HSE06 run on tausonite (SrTiO₃), Na at the Ti position (NaTi) finished: nearest-neighbour Na–O distance, charge state +1 = 2.13 Å, off-center displacement of Na (charge state +1) = 0.22 Å